compound	space group	system	method	result
Sn2TaS6	R-3	constrained to the VSn2S6 lattice	HSE06+D3(BJ)	DOS within ~0.2 eV of EF 0.164 states/eV per atom
GaSe	Fm-3m	-	r2SCAN+D3(BJ)	DOS within ~0.2 eV of EF 0.400 states/eV per atom; avg. Fermi velocity vF 9.930 10⁵ m/s; total-energy difference E − E_I4/mmm 37.76 meV atom⁻¹
Ti4HfC5	R-3m	uniaxial strain ε = -1.5% along [11-20]	r2SCAN	DOS within ~0.2 eV of EF 0.129 states/eV per atom; total energy per atom referenced to zero strain 3.698 meV atom⁻¹; σ (uniaxial, tension positive) -7.291 GPa
FeRu2V5	I4/mmm	uniaxial strain ε = -1% along [001]	mBEEF	DOS within ~0.2 eV of EF 0.719 states/eV per atom
GaMnPt2	Fm-3m	-	r2SCAN	DOS within ~0.2 eV of EF 0.451 states/eV per atom; avg. Fermi velocity vF 7.491 10⁵ m/s; spin polarization P close to the Fermi level -17.61 %; maximum atom-resolved spin moment 4.039 Bohr magnetons
Zn4Ag5Ta	P4/mmm	-	PBEsol	DOS within ~0.2 eV of EF 0.374 states/eV per atom
MgZrPt4Ga2	Amm2	-	PBEsol	DOS within ~0.2 eV of EF 0.342 states/eV per atom
NaCl-type ZnS	-	(001) plane strained biaxially by -2.4%	r2SCAN+D3(BJ)	DOS within ~0.2 eV of EF 0.085 states/eV per atom; total energy per atom referenced to zero strain 11.56 meV atom⁻¹; average in-plane stress (tensile positive) -4.864 GPa